Crystal, Space group, experimental value, Theory, Result
rock-salt zinc(II) oxide, Fm-3m, "ZnO (P63mc): saturation moment per atom = 0.0045 μB (298 K, defect-induced magnetism, 480 nm thick film, maximum versus thickness; bulk is diamagnetic, SQUID magnetometry)", r²SCAN+rVV10, net magnetic moment μ 0.00 Bohr magnetons per atom
Fm-3m Pt(111) on Pm-3m VTc(111), -, -, r²SCAN+rVV10, work of separation (WoS) 5.22 J/m2; shortest interatomic distance across the interface 2.33 Å; work function difference (Pt minus VTc) 1.87 eV
MoSe2(0001) [P63/mmc]/Bi2O3(010) [P21/c] junction, -, -, r²SCAN+rVV10 with HSE06 band edges, hole barrier from MoSe2 into Bi2O3 0.392 eV; electron barrier from Bi2O3 into MoSe2 -1.27 eV
Si(100) [Fd-3m] grown on ZnFe2O4(100) [Fd-3m], -, -, r²SCAN+rVV10, work of separation (WoS) 3.04 J/m2; shortest interatomic distance across the interface 1.65 Å; dipole-induced potential shift at the interface -1.08 eV
"Fm-3m Ag(110) on R-3m KLaS2(10-14), fit 3", -, -, r²SCAN+rVV10, shortest interatomic distance across the interface 2.56 Å; dipole-induced potential shift at the interface 1.29 eV
Fm-3m Ag(100) on Ibam SiSe2(110), -, -, r²SCAN+rVV10, shortest interatomic distance across the interface 2.74 Å; dipole-induced potential shift at the interface 0.447 eV
AlPtMn, P63/mmc, -, r2SCAN, maximum on-site magnetic moment 3.96 μ_B; magnetic polarization J 1.045 T; absolute DOS spin polarization at EF 1 %; energy of the lowest non-ferromagnetic order relative to the ferromagnetic state 5 meV per magnetic atom
Pnma Nb2C(100) on Immm K2PtS2(011), -, -, r²SCAN+rVV10, shortest interatomic distance across the interface 2.53 Å; dipole-induced potential shift at the interface 1.77 eV